Simulation summary

| formula | symmetry | theory | bulk modulus K [GPa] |
|---|---|---|---|
| Cr<sub>3</sub>MoRu<sub>2</sub> | R-3m | MACE-MPA-0 (machine-learned potential) | 320 |
| PdAuAgCu | P4mm | DFT-HSE06 | 130 |
| ScCo<sub>2</sub>Pb | Fm-3m | DFT-PBEsol | 143 |
| Y<sub>3</sub>Sb<sub>2</sub>Te | P-3m1 | SevenNet-0 (machine-learned potential) | 59 |